First-principles data

| crystal | space group | system | theory | remark | result |
|---|---|---|---|---|---|
| GaAlNP | R3m, #160 | (11-20) facet, 5.3 Å thick film | DFT-PBE | - | CBM depth below vacuum 4.61 eV |
| NaYF4 | R-3m, #166 | (11-20) facet, 5.7 Å thick film | DFT-PBE | - | ionization potential 7.63 eV |
| Cs2GeF6 | P-3m1 | - | DFT-PBEsol | - | enthalpy of formation -2.80 eV atom⁻¹ |
| LaYSc2O6 | R3, #146 | neutral oxygen interstitial, 30-atom supercell, referenced to the pure elements | revPBE | doubtful: it includes the strain energy of another functional's geometry | defect formation energy 1.01 eV |
| ordered In0.5Ga0.5Se0.5Te0.5 | Cm, #8 | 2D sheet, number of layers: 1 | r2SCAN+D3(BJ) | - | computed bandgap 1.56 eV |
| Ti2NbN3 | I4/mmm, #139 | (001) facet, 6.5 Å thick film | DFT-PBEsol | - | electronic density of states near the Fermi level (within about 0.2 eV) 0.335 states/eV per atom |
| ZrMoN2 | P-6m2, #187 | - | PET-MAD-S 1.6 (machine-learned potential) | - | elastic constant C44 142.8 GPa |
| Mn | Fm-3m | - | DFT-PBE | doubtful | electronic density of states near the Fermi level (within about 0.2 eV) 1.485 states/eV per atom; Fermi velocity averaged over the Fermi surface 3.981 10⁵ m/s |
| BiSb3Se6 | R3m, #160 | - | PBE+D3 | doubtful: it includes the strain energy of another functional's geometry | enthalpy of formation -0.29 eV atom⁻¹ |
| Li3Al2 | - | (10-11) slab, ~11 Å thick ({411} of the parent cubic lattice) | revPBE | - | computed bandgap 0.00 eV |
| Co2HfSi2 | I4/mmm | (100) surface, 9.3 Å film | DFT-PBE | - | γ_surf 2.56 J/m² |
| Zn3S2Se | P3m1, #156 | - | DFT-PBEsol | - | cell volume per atom 20.2 Å³ per atom |
| CuPt-ordered GaP0.5As0.5 | - | (11-20) facet, 5.9 Å thick film | PW91 | - | ionization potential 5.15 eV |
| PdAuSn2 | P-3m1, #164 | - | PET-MAD-S 1.6 (machine-learned potential) | - | cell volume per atom 21.4 Å³ per atom |
| FeB-type HfSi | Pnma | (100) surface, 10.2 Å film | SevenNet-0 (machine-learned potential) | - | γ_surf 2.30 J/m² |
| Ba2PtH6 | Cmce, #64 | (110) facet, 10.9 Å thick film | AM05 | - | ionization potential 3.47 eV |
| NiPtCo2Al8 | P422, #89 | - | MACE-MPA-0 (machine-learned potential) | - | cell volume per atom 14.5 Å³ per atom |
| CaMg3Te8 | R-3, #148 | - | DFT-r2SCAN | - | harmonic average of the effective mass of holes over crystal directions 0.544 mₑ; E_mix (ref. MgTe2 and CaTe2, both Pa-3) 9.141 meV/atom |
| InVO3 | R3c | - | PET-OMat-S (machine-learned potential) | - | Voigt–Reuss–Hill shear modulus 56.43 GPa; E_Hill 152.6 GPa; elastic constant C11 273.3 GPa; elastic constant C12 164.6 GPa; elastic constant C13 119.7 GPa; elastic constant C33 221.1 GPa |
| In2Si2O7 | C2/m | (110) surface, 10.4 Å film | PW91 | - | computed bandgap 2.26 eV |
| LuTiN2 | P4/mmm, #123 | (110) facet, 6.7 Å thick film | DFT-PBEsol | - | computed bandgap 0.00 eV |
| ordered In0.5Ga0.5N | - | (11-20) slab, about 8 Å thick, orientation given in the ordered crystal's axes, with bismuth in place of the outermost indium | HSE06@PBE | - | computed direct gap E_g,dir 2.438 eV |
| ordered Cd0.5Zn0.5S0.5Se0.5 | R3m, #160 | (11-20) facet, 6.0 Å thick film | DFT-PBEsol | - | ionization potential 5.82 eV |
| GeSiAs2O | Cc, #9 | (010) facet, 12.7 Å thick film | HSE06@PBE | - | computed bandgap 1.52 eV |